Relaxed structures from a DFT study of Al on Si's site next to Au on Si's site in Si (Fd-3m)

They can include metastable forms, forms that only their symmetry keeps from distorting, and reference structures, such as a clean host or a free molecule. Many lattices were held, and may come from another functional. Learned potentials proposed many of the starting structures, and made any amorphous part.

A supercell with the defect (1 Al, 1 Au and 214 Si atoms), relaxed in HSE06:
216
Lattice="16.3327 0 0 0 0 16.3327 0 -16.3327 0" pbc="T T T"
Si 0.675 -15.652 0.675
Si 6.129 -15.656 0.679
Si 11.565 -15.654 0.675
Si 3.407 -12.934 0.687
Si 8.848 -12.934 0.677
Si 14.29 -12.927 0.671
Si 0.681 -10.208 0.679
Si 6.125 -10.215 0.69
Si 11.57 -10.209 0.667
Si 3.4 -7.489 0.685
Si 8.844 -7.495 0.69
Si 14.287 -7.485 0.677
Si 0.671 -4.766 0.682
Si 6.12 -4.774 0.693
Si 11.564 -4.759 0.67
Si 3.385 -2.05 0.702
Si 8.843 -2.044 0.679
Si 14.279 -2.042 0.67
Si 4.777 -14.292 2.045
Si 10.21 -14.29 2.04
Si 15.658 -14.285 2.028
Si 2.046 -11.567 2.04
Si 7.491 -11.575 2.048
Si 12.931 -11.562 2.03
Si 10.208 -8.851 2.044
Si 4.763 -8.85 2.046
Si 15.653 -8.843 2.037
Si 2.039 -6.124 2.042
Si 7.483 -6.137 2.047
Si 12.926 -6.118 2.034
Si 10.208 -3.401 2.039
Si 15.642 -3.4 2.036
Si 2.036 -0.68 2.044
Si 7.489 -0.68 2.043
Si 12.929 -0.678 2.036
Si 4.761 -3.407 2.05
Si 3.413 -15.655 3.4
Si 8.851 -15.652 3.404
Si 14.306 -15.648 3.38
Si 0.688 -12.929 3.397
Si 6.139 -12.939 3.417
Si 11.574 -12.92 3.391
Si 3.408 -10.211 3.407
Si 8.851 -10.21 3.407
Si 14.294 -10.204 3.396
Si 0.682 -7.485 3.402
Si 6.126 -7.495 3.412
Si 11.57 -7.474 3.403
Si 3.404 -4.769 3.408
Si 8.85 -4.773 3.394
Si 14.286 -4.762 3.4
Si 0.683 -2.046 3.391
Si 6.129 -2.044 3.404
Si 11.567 -2.036 3.4
Si 12.958 -14.277 4.728
Si 15.677 -0.669 4.737
Si 2.059 -14.286 4.757
Si 7.502 -14.301 4.786
Si 4.776 -11.57 4.767
Si 10.213 -11.569 4.764
Si 15.662 -11.562 4.755
Si 7.491 -8.852 4.773
Si 2.046 -8.845 4.762
Si 12.932 -8.837 4.756
Si 4.766 -6.129 4.768
Si 10.207 -6.109 4.778
Si 15.65 -6.12 4.759
Si 2.039 -3.404 4.759
Si 7.491 -3.419 4.751
Si 12.93 -3.392 4.763
Si 4.773 -0.684 4.77
Si 10.216 -0.673 4.766
Si 6.144 -15.672 6.148
Si 0.7 -15.647 6.111
Si 11.608 -15.624 6.081
Si 3.42 -12.933 6.128
Si 8.878 -12.943 6.136
Si 14.302 -12.919 6.113
Si 0.689 -10.204 6.123
Si 6.14 -10.222 6.136
Si 11.573 -10.197 6.117
Si 3.41 -7.492 6.128
Si 8.848 -7.48 6.132
Si 14.291 -7.478 6.121
Si 0.684 -4.767 6.122
Si 6.127 -4.764 6.128
Si 8.846 -2.054 6.107
Si 3.401 -2.045 6.122
Si 14.338 -2.042 6.083
Si 11.572 -4.734 6.15
Si 13.016 -0.63 7.408
Si 4.779 -14.299 7.495
Si 10.293 -14.283 7.474
Si 15.687 -14.269 7.464
Si 2.06 -11.562 7.481
Si 7.502 -11.592 7.497
Si 12.957 -11.536 7.473
Si 4.779 -8.849 7.487
Si 10.21 -8.844 7.486
Si 15.66 -8.835 7.48
Si 2.038 -6.133 7.482
Si 7.495 -6.11 7.495
Si 12.927 -6.117 7.489
Si 4.738 -3.425 7.485
Si 15.66 -3.399 7.48
Si 10.204 -3.341 7.527
Si 7.471 -0.769 7.494
Si 2.047 -0.678 7.481
Si 3.405 -15.653 8.848
Si 14.344 -15.631 8.821
Si 0.699 -12.915 8.842
Si 11.605 -12.89 8.819
Si 3.414 -10.204 8.849
Si 8.851 -10.209 8.847
Si 14.305 -10.186 8.843
Si 0.678 -7.482 8.846
Si 11.564 -7.478 8.849
Si 14.29 -4.753 8.84
Si 0.69 -2.041 8.842
Si 11.696 -1.944 8.777
Al 8.891 -15.676 8.873
Si 6.142 -12.952 8.868
Si 6.131 -7.482 8.851
Si 3.389 -4.782 8.85
Si 8.844 -4.735 8.871
Si 6.088 -2.078 8.852
Si 2.047 -14.285 10.206
Si 12.996 -14.236 10.156
Si 4.771 -11.574 10.21
Si 10.214 -11.572 10.201
Si 15.67 -11.55 10.197
Si 2.036 -8.852 10.206
Si 7.49 -8.847 10.208
Si 12.929 -8.84 10.206
Si 4.734 -6.157 10.211
Si 10.203 -6.116 10.21
Si 15.646 -6.118 10.209
Si 7.4 -3.458 10.229
Si 2.041 -3.406 10.209
Si 12.927 -3.372 10.206
Si 4.756 -0.683 10.213
Si 15.668 -0.674 10.201
Si 7.468 -14.3 10.294
Au 10.243 -0.902 10.393
Si 11.672 -15.603 11.482
Si 6.084 -15.653 11.608
Si 0.69 -15.648 11.567
Si 3.4 -12.924 11.573
Si 8.841 -12.912 11.582
Si 14.324 -12.902 11.567
Si 0.678 -10.199 11.572
Si 6.128 -10.209 11.57
Si 11.566 -10.205 11.563
Si 3.386 -7.506 11.577
Si 8.843 -7.482 11.571
Si 14.279 -7.473 11.568
Si 0.681 -4.766 11.57
Si 6.072 -4.812 11.586
Si 11.54 -4.73 11.564
Si 3.398 -2.045 11.573
Si 14.312 -2.039 11.562
Si 8.643 -2.098 11.655
Si 10.195 -14.336 12.871
Si 15.657 -14.289 12.924
Si 2.036 -11.565 12.93
Si 7.489 -11.555 12.947
Si 12.926 -11.572 12.918
Si 4.762 -8.856 12.935
Si 10.208 -8.843 12.928
Si 15.64 -8.841 12.926
Si 2.033 -6.133 12.934
Si 7.473 -6.136 12.939
Si 12.913 -6.101 12.919
Si 4.742 -3.415 12.943
Si 10.147 -3.404 12.935
Si 15.657 -3.405 12.932
Si 2.04 -0.681 12.934
Si 12.922 -0.69 12.9
Si 4.736 -14.288 12.954
Si 7.383 -0.694 13.004
Si 3.388 -15.655 14.31
Si 8.839 -15.674 14.273
Si 14.286 -15.647 14.278
Si 11.569 -12.958 14.26
Si 0.681 -12.927 14.293
Si 6.125 -12.932 14.292
Si 3.401 -10.213 14.296
Si 8.849 -10.199 14.299
Si 14.284 -10.207 14.286
Si 0.671 -7.489 14.293
Si 6.12 -7.497 14.301
Si 11.563 -7.474 14.284
Si 3.387 -4.774 14.3
Si 8.829 -4.782 14.31
Si 14.284 -4.759 14.286
Si 6.063 -2.058 14.348
Si 0.681 -2.043 14.292
Si 11.54 -2.041 14.265
Si 7.492 -14.296 15.643
Si 12.925 -14.296 15.643
Si 10.206 -11.583 15.635
Si 15.648 -11.564 15.646
Si 12.924 -8.84 15.642
Si 15.644 -6.123 15.65
Si 12.915 -3.394 15.632
Si 10.202 -0.682 15.647
Si 15.644 -0.684 15.643
Si 2.035 -14.288 15.659
Si 4.764 -11.573 15.658
Si 7.483 -8.851 15.665
Si 2.039 -8.847 15.652
Si 4.759 -6.129 15.658
Si 10.199 -6.135 15.661
Si 2.034 -3.406 15.66
Si 7.472 -3.411 15.666
Si 4.728 -0.682 15.689
